DFT results

Ti2NbVS8 (space group Pmmm) / PBE / volumetric mass density: 3.516 g/cc / ⟨d_NN⟩: 2.371 Å / a: 3.350 Å / cell parameter along the b axis: 8.342 Å / unit-cell edge length c: 8.383 Å / mean bond length between the S site and its 3 nearest neighbours: 2.415 Å
ZrZnCu2S4 (space group I-42m, No. 121) / PBEsol / volumetric mass density: 4.406 g/cc / ⟨d_NN⟩: 2.308 Å / a: 5.438 Å / unit-cell edge length c: 10.50 Å / mean bond length between the Zr site and its 4 nearest neighbours: 2.423 Å
diantimony tetroxide (space group Fm-3m, No. 225) / r2SCAN / volumetric mass density: 7.125 g/cc / ⟨d_NN⟩: 2.266 Å / a: 5.234 Å / minimum Sb–neighbor distance d_min: 2.266 Å; vs experiment: SbO2 (phase not stated): density 6.641 g/cm³ (powder, specific gravity, heated at 740-830 C for 21 h)
In2NP (space group P-4m2, No. 115) / PBEsol / volumetric mass density: 5.694 g/cc / ⟨d_NN⟩: 2.294 Å / a: 3.845 Å / unit-cell edge length c: 5.416 Å / mean bond length between the P site and its 4 nearest neighbours: 2.488 Å
K2HgSnBr6 (space group P4/mmm) / PBE / volumetric mass density: 3.877 g/cc / ⟨d_NN⟩: 3.041 Å / a: 5.710 Å / unit-cell edge length c: 11.52 Å / mean bond length between the Br site and its 2 nearest neighbours: 2.863 Å
InAlSe3 (space group C2/m) / PBEsol / volumetric mass density: 5.252 g/cc / ⟨d_NN⟩: 2.542 Å / a: 16.34 Å / cell parameter along the b axis: 3.930 Å / unit-cell edge length c: 7.647 Å / lattice angle β of the conventional cell: 102.8 deg
AlInYSb3 (space group I4mm, No. 107) / PBEsol / volumetric mass density: 6.202 g/cc / ⟨d_NN⟩: 2.873 Å / a: 4.172 Å / unit-cell edge length c: 18.33 Å / first-shell ⟨d⟩ at the Sb site: 2.996 Å
Al2PtNb (space group I-4m2, No. 119) / PBEsol / volumetric mass density: 9.193 g/cc / ⟨d_NN⟩: 2.693 Å / a: 3.808 Å / unit-cell edge length c: 8.519 Å / mean bond length between the Pt site and its 12 nearest neighbours: 2.802 Å